am-In2O3, In atom (bonded to 5 O; 3.51 Å from the defect) at interstitial H (charge -1; as H on metal; nearest metals In at 1.9 Å, In at 2.1 Å, In at 2.9 Å, In at 3.3 Å and In at 3.4 Å) | LAK on r²SCAN geometries (remark: such values missed their lab check, which had only other elements; a learned potential made the glass; usually not the lowest form at this charge; the sign means little, as η is near 1) | quadrupole coupling C_Q of ¹¹⁵In: 139 MHz
atomic N/Ni(100), clean surface, coverage 1.04 per nm² | vdW-DF2 (remark: the same calculation in r2SCAN+rVV10 missed its lab check) | adsorption energy (negative if bound): -5.50 eV | adsorption energy (against half a free N2 molecule): -0.38 eV
Ru (P63/mmc), ordered alloy with Ca on 1 of 16 Ru sites, neutral Ru15Ca cell of symmetry P-6m2, in tension along [0001], other stresses relaxed | r²SCAN (remark: run without spin, though a magnetic state lies lower at the highest stress) | volume change (at 15% tensile strain): 8.7 % | volume change (at 17.5% tensile strain): 10.1 % | volume change (at 20% tensile strain): 11.6 %
bare (110)-oriented tantalum surface, surface Ta atom (bonded to 10 Ta, and to O of the adsorbate; 0.2 Å above the adsorbate-free surface's top heavy atom; one of 2 alike) beside intact adsorbed acetylacetone (enol), coverage 0.81 per nm² | r²SCAN+rVV10 | shortest bond length Ta-Ta: 2.76 Å | longest bond length Ta-Ta: 3.51 Å | bond length Ta-O (to the adsorbate): 2.18 Å
thermal decomposition of gaseous W(C6H6)2 to solid tungsten and 2 C6H6(g) | r²SCAN+rVV10//rev-vdW-DF2 (remark: this method missed its lab check, putting depositions too far uphill) | electronic reaction energy: -2.58 eV | reaction free energy with each gas at 1 bar (200 °C): -3.31 eV | reaction free energy with each gas at 1 bar (300 °C): -3.47 eV | reaction free energy with each gas at 1 bar (400 °C): -3.62 eV
a-InGaZnO4 cooled at a rate of 3 × 10¹² K/s, Ga atom (bonded to 4 O; 3.64 Å from the defect) at an O vacancy (charge 0; the missing O was bonded to 1 In, 1 Ga and 1 Zn; nearest metals Ga at 1.6 Å, Zn at 1.6 Å, In at 1.9 Å, Ga at 3.5 Å and Ga at 3.6 Å) | LAK on r²SCAN geometries (remark: such values missed their lab check; a learned potential made the glass) | quadrupole coupling C_Q of ⁷¹Ga: 12.5 MHz
amorphous phase of In-Ga-Zn-O with 2:1:3 cation stoichiometry, O atom (bonded to 1 In and 3 Zn; 3.72 Å from the defect) at interstitial H (charge +1; as a hydroxyl; nearest metals Zn at 2.4 Å, In at 2.5 Å, Zn at 2.7 Å, In at 2.7 Å and Ga at 3.0 Å) | HSE06 on r²SCAN geometries (remark: such values missed their lab check; a learned potential made the glass; includes a lasting rearrangement of the glass) | quadrupole coupling C_Q of ¹⁷O: 3.34 MHz
free-standing (010) slab of polar orthorhombic (Pca21) HfO2 with 6 cation layers, polar axis c, 2×1 cell, bare, doped with 1 La for Hf and 1 interstitial H per 53 Å² cell, dopants in the outermost cation layer at the face with the higher vacuum level before doping | r²SCAN+rVV10 (remark: not checked against measurements) | mean effective coordination number of La: 4.7 | mean bond length of La: 2.371 Å | mean Bader charge of La: 2.18 e | shortest distance from La to H: 3.25 Å | mean change in the bond vectors far from the dopants: 0.01 Å